An O atom (bonded to H and C, and to In of the surface; donating an H bond to O) of intact adsorbed HCOOH on hydroxylated bixbyite In2O3(111) surface with 3.4 bridging OH groups per nm² (at a coverage of 0.56/nm²) was studied in r2SCAN+rVV10 (remark: at best metastable, as a reacted form is lower), where its bond length O-H equals 1.00 Å, its bond length O-C equals 1.45 Å, its bond length O-In (to the surface) equals 2.33 Å, its hydrogen-bond length from H to its acceptor (donated to O) equals 1.74 Å and its height above the adsorbate-free surface's top heavy atom equals 0.9 Å.
Within r2SCAN+rVV10, an O atom (in C4H13N2OSn; bonded to H and Sn, and to Zn of the surface; donating an H bond to O) of the adsorbed product of the step O-Sn(NMe2)3* + H2O → O-Sn(NMe2)2(OH)* + HNMe2 (earlier: Sn(NMe2)4 binds at O-H and loses NMe2 as HNMe2) on hydroxylated wurtzite ZnO(0001), with 5.6 bridging OH per nm² (coverage 0.92 per nm²) (remark: the slab has an unscreened polarization field; the product may have lower forms) is found to have a bond length O-H of 0.97 Å, a bond length O-Sn of 2.18 Å, a bond length O-Zn (to the surface) of 2.02 Å, a hydrogen-bond length from H to its acceptor (donated to O) of 2.21 Å and a height above the adsorbate-free surface's top heavy atom of 0.7 Å.
Within r2SCAN+rVV10, a surface O atom (bonded to H and Al, and to Hf of the adsorbate; donating an H bond to O; 0.1 Å above the adsorbate-free surface's top heavy atom) beside intact adsorbed Hf(NMe2)4 on AlN(10-10), with one OH on each top Al and one H on each top N (coverage 1.08 per nm²) (remark: the surface is metastable, as it has a lower form; at best metastable, as a reacted form is lower) is found to have a bond length O-H of 0.99 Å, a bond length O-Al of 1.76 Å, a bond length O-Hf (to the adsorbate) of 2.40 Å and a hydrogen-bond length from H to its acceptor (donated to O) of 1.81 Å.
Within r2SCAN+rVV10, an O atom (in C4H10AlO4; bonded to H and O; accepting an H bond from O, donating an H bond to O) of the adsorbed product of the step O-AlMe(OiPr)* + O3 → O-AlMe(OCMe2-OOOH)* (earlier: AlMe2(OiPr) monomer binds at O-H and loses Me as CH4) on hydroxylated α-Al2O3(0001) (15.3 bridging OH/nm²) (at a coverage of 0.73/nm²) (remark: the product may have lower forms) is found to have a bond length O-H of 0.98 Å, a bond length O-O of 1.45 Å, a hydrogen-bond length from H to its acceptor (accepted from O) of 1.99 Å, a hydrogen-bond length from H to its acceptor (donated to O) of 1.96 Å and a height above the adsorbate-free surface's top heavy atom of 2.7 Å.